Computed values

amorphous Ga-Zn mixed oxide with a molar Ga-to-Zn ratio of 1:5, Zn atom (bonded to 4 O; to 3 O without the defect; 3.90 Å from the defect) at interstitial H (charge -1; as H on metal; nearest metals Zn at 1.6 Å, Zn at 1.7 Å, Zn at 3.1 Å, Zn at 3.5 Å and Ga at 3.5 Å) / r²SCAN (remark: not checked against measurements; a learned potential made the glass; usually not the lowest form at this charge; includes a lasting rearrangement of the glass; without the cell's charged background, about 0.2 eV higher per unit of positive charge; with the core hole its sign may differ) / initial-state Zn 1s core-level shift (CLS) from the mean Zn binding energy in the defect-free film: -0.15 eV / Zn 1s binding energy shift in the initial-state approximation, relative to the same atom without the defect: -0.81 eV